compound, case, functional, remark, "average back-bond ICOHP to Ag before surface modification (bonds that stay intact, surface Ag that receives 1 added Br) [eV]", "⟨ICOHP⟩ of intact Ag–Ag backbonds, after modification, surface Ag with 1 added Br [eV]"
"Br-adsorbed Ag(111) (θ = 13.9 Br/nm², initially adsorbate-free surface)", lateral cell area of 0.86 nm², r2SCAN+rVV10, "a rebuilt layer, which a real surface needn't reach; from a provisional projection", -0.60, -0.62